## film of Pt (111) on InN (0001)A
r2SCAN+rVV10 results
remark: this method failed a lab check: work of separation
work of separation: 3.20 J/m²

## Fm-3m Cu(100) on P63/mmc MnAs(10-10)
r2SCAN+rVV10 results
work of separation: 2.00 J/m²
shortest distance across: 2.29 Å
contact potential: -0.295 eV

## film of CuSe2 (001) on Ta3B2 (100)
r2SCAN+rVV10 results
work of separation: 4.09 J/m²
shortest distance across: 2.06 Å
contact potential: 1.64 eV

## film of LiCoO2 (10-14) on Si (110), lattice match 3
r2SCAN+rVV10 results
work of separation: 2.08 J/m²
shortest distance across: 1.71 Å
interface dipole: -0.844 eV

## film of NaBr (100) on InGaP2 (100) [zincblende (110)]
r2SCAN+rVV10 results
work of separation: 0.238 J/m²
shortest distance across: 3.01 Å
interface dipole: -0.513 eV

## film of PbSe (100) on RuSe2 (100)
r2SCAN+rVV10 results
work of separation: 1.07 J/m²
shortest distance across: 2.59 Å
interface dipole: -1.03 eV

## film of ZnSe (110) on Si (110)
r2SCAN+rVV10 results
work of separation: 1.99 J/m²
shortest distance across: 2.33 Å
interface dipole: -0.322 eV

## film of Ag2O3 (110) on Ge (111)
r2SCAN+rVV10 results
work of separation: 4.04 J/m²
shortest distance across: 1.73 Å
interface dipole: 1.80 eV

## film of InGaO3 (0001) on K3Sb (0001)
r2SCAN+rVV10 results
work of separation: 1.47 J/m²
shortest distance across: 2.39 Å
interface dipole: 1.58 eV

## P41212 SiO2(001) on R3m InSe(0001)
r2SCAN+rVV10 results
work of separation: 0.645 J/m²
shortest distance across: 2.09 Å
interface dipole: 2.40 eV

## film of Pb2O3 (100) on hexagonal Si3N4 (10-10)
r2SCAN+rVV10 results
work of separation: 1.74 J/m²
shortest distance across: 1.61 Å
interface dipole: -1.26 eV

## film of Mo5Si3 (101) on LaZn (111)
r2SCAN+rVV10 results
work of separation: 3.19 J/m²
shortest distance across: 2.53 Å
contact potential: 1.26 eV

## P63/mmc MoTe2(0001) on Fm-3m Rb2S(111)
r2SCAN+rVV10 results
work of separation: 0.221 J/m²
shortest distance across: 3.59 Å
interface dipole: 1.30 eV

## Fm-3m Au(110) on I-42d CdGeAs2(110)
r2SCAN+rVV10 results
remark: this method failed a lab check: work of separation
work of separation: 1.45 J/m²

## bilayer Hf2PTe2
r2SCAN+rVV10 results
remark: this method failed a lab check: work of separation
work of separation: 0.349 J/m²

## film of Ni2Si (100) on Ta3I7 (001)
r2SCAN+rVV10 results
remark: this method failed a lab check: work of separation
work of separation: 0.640 J/m²